When NbI4 [Cmc21] is calculated with HSE06 hybrid DFT, the calculated smallest direct gap is 1.07 eV.

When TiKH$_5$ [P4/n, tetragonal] is calculated with DFT (PBE), the average volume per atom is 9 A^3/atom.

We ran r2SCAN meta-GGA on Ni$_3$Mg$_5$Sb [C222, orthorhombic] (spin polarisation off) and found that its average volume per atom is 17 A^3/atom.

When Cu$_2$Ti [I4/mmm, tetragonal] is calculated with DFT (PBEsol), the mass per unit volume is 7.49 g/cc and the N(E$_F$) is 0.57 per eV per atom.

We ran r2SCAN+U on V$_2$Au$_2$F$_{15}$ [P$\bar{1}$, triclinic] and found that its mass per unit volume is 4.36 g/cc and its decomposition energy ΔE$_d$ (compound minus competing phases) is 23 meV per atom.

We ran r2SCAN+U on MnTi6TeO16 [Cmmm] and found that its formation energy from the elements is -2.8 eV/atom.

We ran r2SCAN+U on CrOsO4 [Cmmm] and found that its formation energy from the elements is -1.7 eV/atom.

We ran r2SCAN+rVV10 on NaGaSe2 [I-42d] and found that its mass per unit volume is 4.04 g/cc, its decomposition energy ΔE$_d$ (compound minus competing phases) is 9 meV per atom and its cohesive energy is 3.39 eV/atom.

When GaNa$_9$S$_6$ [I$\bar{4}$, tetragonal] is calculated with r2SCAN meta-GGA, the average volume per atom is 23 A^3/atom.

When TaKCl$_6$ [I$\bar{4}$, tetragonal] is calculated with G0W0 with the Bethe-Salpeter equation (from r2SCAN), the calculated optical gap E$_{opt}$ from G_0W_0 plus the Bethe-Salpeter equation is 3.42 eV, the lowest G₀W₀-BSE excitation energy at Q = 0 is 3.44 eV and the calculated electron–hole binding energy counted in the optical gap E$_{opt}$ is 1.88 eV.

When KInTe [Cmcm] is calculated with HSEsol, the average volume per atom is 36 A^3/atom.

When Ti$_2$OF$_5$ [Imm2, orthorhombic] is calculated with r2SCAN+U, the largest atomic magnetic moment is 0.38 μB, the magnetic polarization J is 0.10 T and the energetic preference for ferromagnetism over the lowest-lying alternative ordering is -5 meV per magnetic atom.